- MnLiNaBr2Cl2 (#6): HSE06 bulk modulus 19 GPa
- CaNiGa4 (Pmma), Au substituting for Ni, 1 in 4: SOGGA density of states within about 0.4 eV of the Fermi level 0.349 states/eV per atom
- CdSiN2 (#122), B atom occupying a Si lattice site (B_Si), 1/8 substitution: PBEsol0 (remark: doubtful: a hybrid seldom loses a moment, so this one has probably kept a false state from its start) computed widest gap near the Fermi level 2.823 eV, computed gap between filled and empty levels 0.000 eV, net spin moment of the cell 0.000 μB, largest spin moment on one atom 0.000 μB
- CaMg11Pd intermetallic (#12), neutral Mg vacancy defect (v_Mg) (next to 1 Ca, 12 Mg and 1 Pd), 52-atom host supercell, chemical potentials taken from the elemental phases: SevenNet-l3i5 (machine-learned potential) formation energy 0.65 eV
- magnesium manganese germanide MgMnGe, (100) slab, ~8 Å thick: PBEsol net magnetic moment 0.73 μB/atom
- barium copper tungsten oxide Ba2CuWO6 (#139): r²SCAN lattice constant a 5.544 Å, lattice constant c 8.772 Å
- Hf3Pt2NiAl3 intermetallic (#157), neutral Pt-on-Hf antisite defect (Pt_Hf), 27-atom host supercell, chemical potentials taken from the elemental phases: HSE06 (remark: doubtful: it includes the strain energy of another functional's geometry) formation energy 1.14 eV
- NbIr, (101) film, about 9 Å thick: PBEsol work function 4.70 eV
- scandium manganese germanide ScMnGe (#189), (10-10) facet, slab thickness = 22.6 Å: PBEsol surface energy 2.06 J/m2
- strontium rhodium antimonide Sr6RhSb2, (10-10) slab, ~8 Å thick, indexed on the ordered crystal's axes, outermost Sr replaced by Na: PBEsol+D3(BJ)-ATM density of states within about 0.2 eV of the Fermi level 0.466 states/eV per atom
- Ba2Au4Ga3Sn intermetallic (#21), In atom occupying an Au lattice site (In_Au) (site 2 of 3), 1/12 substitution: r²SCAN density of states within about 0.4 eV of the Fermi level 0.456 states/eV per atom
- Au12AgIn3 intermetallic (#38), neutral Au vacancy defect (v_Au) (site 2 of 6), 32-atom host supercell, chemical potentials taken from the elemental phases: HSE06 (remark: doubtful: it includes the strain energy of another functional's geometry) formation energy 0.47 eV